Calculated properties

r2SCAN meta-GGA run on monoclinic ZrO2 (P21/c), S on O's site, charge 0, at a 3-fold site of O, C1 symmetry, atom: the defect's S, with 4 Zr and 7 O as neighbours finished: highest local vibrational mode (LVM) frequency with only this atom allowed to move = 485 cm-1, second-highest vibrational wavenumber from the single-atom partial Hessian (all other atoms frozen) = 307 cm-1, lowest vibrational wavenumber from the single-atom partial Hessian (all other atoms frozen) = 238 cm-1
HSE06 on r2SCAN geometries run on amorphous Ga-Zn-O with Ga:Zn = 1:5, O atom (bonded to 3 Ga at 1.83 to 1.90 Å), defect-free, quenched sample 5 (remark: such values missed their lab check; a learned potential made the glass) finished: C_Q (e²qQ/h) of ¹⁷O = 5.88 MHz
r2SCAN on HSE06 geometries run on alpha-Al2O3 (R-3c), La on Al's site next to Zr on Al's site, charge +2, spin 1/2, about C1 symmetry, nucleus: O with 4 Al at 1.88 to 2.24 Å and 1 O at 2.09 Å, with the most spin finished: CQ(¹⁷O) = -6.96 MHz, Voronoi spin population of the atom = 0.456 electrons
r2SCAN meta-GGA run on O vacancy with added H near the interface of SiO2 on Si0.75Ge0.25(110) strained to Si, 0.3 Å into the amorphous SiO2 from interface 1 (remark: one site in one model; shallow levels aren't counted) finished: equilibrium trap charge state with the Fermi level at Ev of Si0.75Ge0.25 = 1 e, charge state with the lowest formation energy for EF at the CBM of Si0.75Ge0.25 = -1 e
RPBE//rev-vdW-DF2 run on Rh(CO)2 adsorbed on the Rh(111) surface precovered with 2.5 × 10^14 I atoms/cm², 1.57 nm² cell (remark: the same calculation in rev-vdW-DF2 missed its lab check on clean surfaces; a ligand is bound by another atom than usual; the clean surface's cell may differ in width) finished: ΔE_ads relative to the clean surface (positive = weaker adsorption) = 0.12 eV
a mean-field microkinetic model on rev-vdW-DF2 (worse than guessing on published processes) run on thermal ALD of molybdenum films on Mo(111) from MoOCl4, with CH3OH as the second reactant, doses: 10 Pa for 2 s then 100 Pa for 10 s, with 5 s purges (remark: this model missed its lab check; saturation is unsure, as dense layers rebuild the surface; etching; that may be false, as this functional puts deposition too far uphill) finished: net Mo GPC at 400 °C = -8.5 atoms/nm²
PBE0-D3(BJ)/SMD//B3LYP-D4 run on the aqueous cleavage of the Si-C bond of Si(CH3)(OH)2-CH3 (a cluster model of a low-k organosilicate) by HF, 3 further explicit waters, etchant at 1 mol/L, dissociative path (remark: this method missed its lab check; no saddle was found, so a constrained structure stands in for it) finished: ΔG(TS2) vs. separated reactants (Si–F formation, 2 H transfers, 25 °C) = 121.7 kJ mol⁻¹
r2SCAN+rVV10 run on amorphous Si3N4 with surface concentrations [F] = 4.3 nm⁻² and [NH] = 4.3 nm⁻², etch step (*N)SiF3 + ClF3(g) → *N(ClF2) + SiF4(g) (ClF3 breaking the last Si-N back bond; once the site has reacted with 2 HF), at the Si that starts bonded to F at 1.57, F at 1.58, F at 1.58 and N at 1.67 Å, whose 1.67 Å bond breaks, 1.16 nm² cell (remark: not checked against measurements; its edge-sharing tetrahedra may be unusually reactive; one patch of a glass that a learned potential made; one site of one small amorphous model; the surface is metastable, as it has a lower form) finished: net energy change from isolated reactants to isolated products = -2.06 eV
DFT (PBEsol) run on hydroxylated monoclinic HfO2(001) (bridging OH density 7.6 nm⁻²), band of the antisymmetric Hf-O stretch of OH bonded to two Hf (mixed with the antisymmetric Hf-O stretch of O bonded to two Hf and Mo; 2 modes per cell) at the reacting site before the step O-H* + O-MoO2Cl* → (O)2MoO2* + HCl (earlier: MoO2Cl2 binds at O-H and loses Cl as HCl), 1.1 nm² cell (remark: not checked against measurements; less sure, as it couples to atoms that were held) finished: surface-normal component of the infrared intensity per cell = 6.2 km/mol
HSE06 hybrid DFT run on rutile TiO2 (P42/mnm), Ru on Ti's site, charge +1, spin 3/2, about D2h symmetry, nucleus: Ti with 6 O at 1.93 to 2.02 Å, 3.59 Å from the atom with the most spin, mean of 4 alike (remark: hardly checked against measurements for such a metal) finished: ⁴⁷Ti hyperfine matrix eigenvalue with the smallest absolute value = -0.57 MHz, principal titanium-47 hyperfine parameter of intermediate magnitude = -0.59 MHz, ⁴⁷Ti hyperfine matrix eigenvalue with the largest absolute value = -1.09 MHz, core spin-polarisation contribution to the ⁴⁷Ti Fermi contact term = 0.07 MHz
r2SCAN molecular dynamics run on bare GaP(110) slab, recoil ejection of P from the surface, kick along the outward normal to the P atom, which has 4 P-Ga bonds to the surface and lies 2.13 Å below the highest atom, 1.25 nm² cell at 0 K (remark: not checked against measurements; it probably has to squeeze past another atom; a weaker kick sends it skimming sideways, and might free it in the end) finished: min. recoil energy required for ejection = 11.1 eV, ratio of the threshold recoil energy Tth to the fixed-atom removal energy E_rem = 1.54
r2SCAN on HSE06 geometries run on bixbyite Y2O3, oxygen–yttrium divacancy, charge 0, spin 1/2, on the Y site with 6 O at a mean 2.28 Å, about C1 symmetry, nucleus: O with 3 Y at 2.14 to 2.19 Å, 3.27 Å from the atom with the most spin (remark: this charge is never the stable one) finished: CQ(¹⁷O) = -1.81 MHz, Voronoi spin population of the atom = 0.033 electrons